{"compound": "4H-carborundum", "space_group": "#186", "system": "defect pair of a Mg dopant on a Si site and a Ti dopant on a Si site, 4H polytype, charge 0, spin 1, on the quasi-cubic site of Si and the quasi-cubic site of Si, about C1 symmetry, nucleus: Si with 4 C at 1.86 to 1.88 Å, 1.86 Å from the atom with the most spin", "method": "r2SCAN on HSE06 geometries", "remark": "the ground state is unsure", "N↑ − N↓ in the atom's Voronoi cell [electrons]": 0.001}
{"compound": "monoclinic hafnium dioxide", "system": "defect pair of a C dopant on an O site and a S dopant on an O site, charge -1, spin 1/2, on the O site with 4 Hf at a mean 2.20 Å and the O site with 3 Hf at a mean 2.08 Å, about C1 symmetry, nucleus: S with 4 Hf at 2.37 to 3.02 Å, 1 C at 2.39 Å and 1 O at 2.70 Å, part of the defect, 2.39 Å from the atom with the most spin", "method": "DD-PBE0 on HSE06 geometries", "remark": "this charge is never the stable one", "N↑ − N↓ in the atom's Voronoi cell [electrons]": 0.211}
{"compound": "hexagonal La2O3", "space_group": "P-3m1", "system": "F on O's site next to Hf on La's site, charge -1, spin 1/2, on the O site with 6 La at a mean 2.73 Å, about C1 symmetry, nucleus: F with 5 La at 2.59 to 2.95 Å and 2 O at 2.92 to 2.97 Å, part of the defect, 2.76 Å from the atom with the most spin", "method": "DFT-HSE06", "remark": "the cell is far too small for this state", "N↑ − N↓ in the atom's Voronoi cell [electrons]": 0.002}
{"compound": "Si (elemental silicon)", "system": "defect pair of a substitutional Se impurity and a substitutional Se impurity, charge +1, spin 1/2, about D3d symmetry, nucleus: Si with 4 Si at 2.35 to 2.36 Å, 5.86 Å from the atom with the most spin, mean of 12 alike", "method": "DD-PBE0 on HSE06 geometries", "remark": "probably depends on the cell's size; sensitive to the k-mesh", "N↑ − N↓ in the atom's Voronoi cell [electrons]": 0.006}
{"compound": "ordered Hf0.5Zr0.5O2", "space_group": "#7", "system": "defect pair of an Al dopant on a Zr site and an Y dopant on a Zr site, polar orthorhombic phase, Hf and Zr in alternate (001) planes, charge -1, spin 1/2, about C1 symmetry, nucleus: Hf with 7 O at 2.03 to 2.30 Å, 2.3 Å from the atom with the most spin", "method": "PBEsol on HSE06 geometries", "remark": "this charge is never the stable one", "N↑ − N↓ in the atom's Voronoi cell [electrons]": -0.006}